First-principles data

| compound | symmetry | measured | theory | result |
|---|---|---|---|---|
| nickel monoaluminide | #198 | NiAl (Pm-3m): density 5.9 g/cm³ (298 K) | r²SCAN | mass density 5.941 g/cm^3; average nearest-neighbor distance 2.389 Å; a 4.575 Å; mean Ni-site bond distance (CN = 7) 2.452 Å |
| InAgO | Cmme | - | PBE | mass density 6.380 g/cm^3; average nearest-neighbor distance 2.165 Å; a 6.421 Å; b-axis length 8.469 Å; length of lattice vector c 4.570 Å; mean Ag-site bond distance (CN = 2) 2.088 Å |
| Na$_{12}$In$_{2}$CuAgO$_{8}$ | #38 | - | PBE | mass density 2.993 g/cm^3; average nearest-neighbor distance 2.180 Å; a 4.585 Å; b-axis length 13.84 Å; length of lattice vector c 14.08 Å; mean In-site bond distance (CN = 2) 2.147 Å |
| niobium tungsten oxide NbWO$_{5}$ | #107 | - | PBE | mass density 4.527 g/cm^3; average nearest-neighbor distance 1.886 Å; a 5.280 Å; length of lattice vector c 9.388 Å; mean Nb-site bond distance (CN = 5) 1.944 Å |
| alpha-Ti | P63/mmc | density 4.5 g/cm³ (wire), a = 2.95, c = 4.684 Å (hcp, 298 K, average of several determinations) | PBEsol | mass density 4.766 g/cm^3; average nearest-neighbor distance 2.838 Å; a 2.898 Å; length of lattice vector c 4.585 Å; mean Ti-site bond distance (CN = 12) 2.868 Å |
| strontium silver thallium oxide Sr$_{2}$AgTlO$_{4}$ | #123 | - | PBE | mass density 5.855 g/cm^3; average nearest-neighbor distance 2.250 Å; a 4.213 Å; length of lattice vector c 8.813 Å; mean Tl-site bond distance (CN = 6) 2.195 Å |
| Ca2Sb2Te5 | P-3m1 | - | PBE+D3(BJ) | mass density 5.639 g/cm^3; average nearest-neighbor distance 3.069 Å; a 4.345 Å; length of lattice vector c 17.32 Å; mean Ca-site bond distance (CN = 6) 3.126 Å |
| CoSb$_{2}$O$_{4}$ | #135 | a = 8.49, c = 5.91 Å (Pb3O4 type) | PBE | mass density 5.525 g/cm^3; average nearest-neighbor distance 2.004 Å; a 8.610 Å; length of lattice vector c 5.943 Å; mean Co-site bond distance (CN = 6) 2.104 Å |